LDA predicts that FeIrNi6 (#123) has a cell volume per atom of 11 Å³ per atom.

DD-r²SCANH gives C24H16S2 (#14) a calculated Eg^dir of 3.440 eV.

MACE-MPA-0 (machine-learned potential) gives Ga5N2P2As (#44) a cell volume per atom of 17 Å³ per atom.

GW (G0W0@HSE06) gives Zn2TiSe4 (#121) a calculated band-gap energy of 2.3 eV.

N12 predicts that ScCo2Al5 (#139) has a formation energy from the elements of -0.5 eV atom⁻¹.

PBEsol gives Y6As5S (C2/m) (+3% biaxial strain in the (001) plane, other dimensions held) a density of states N(E) averaged over approximately EF ± 0.4 eV of 0.178 states/eV per atom, a total energy per atom referenced to zero strain of 23.45 meV atom⁻¹ and an average in-plane stress (tensile positive) of 5.279 GPa.

PET-MAD-S 1.6+D3(BJ) (machine-learned potential) predicts that CaSbTe2F (#129) (remark: without LO-TO splitting) has a highest-frequency Γ mode without LO–TO splitting of 291 cm-1.

BLYP predicts that Mg5Hf3 (#139) has a density of states N(E) averaged over approximately EF ± 0.2 eV of 0.968 states/eV per atom.